Formula  Symmetry  Functional  Result
orthorhombic Zr3PdPt2Zn2In  #38  r2SCAN  real relative permittivity (n² − k²) at 633 nm 3.7; Im(ε) at 633 nm 28
monoclinic SrCu2F6  #12  r2SCAN  first-order pressure coefficient of the electronic gap -49.3 meV/GPa; calculated band gap volume deformation potential 2.92 eV; calculated direct band gap deformation potential ∂E_g,dir/∂ln V 2.92 eV; volume dependence of the magnetic moment, ∂ln m/∂ln V 0.06; inverse volume compressibility 59.3 GPa